DFT results

When Zr(NEtMe)4 adsorbed on fluorinated wurtzite ZnO(10-10), with 11.9 F per nm² (non-dissociative adsorption, θ = 0.50 nm⁻²) is calculated with r2SCAN+rVV10 (remark: the surface is metastable, as it has a lower form; a bond of the surface opens), the shortest Zr(adsorbate)-F(surface) bond length is 2.20 Å, the shortest N(adsorbate)-Zn(surface) bond length is 1.95 Å, the maximum change in Zr–N bond length upon adsorption is 0.223 Å and the maximum change in C–N bond length upon adsorption is 0.033 Å.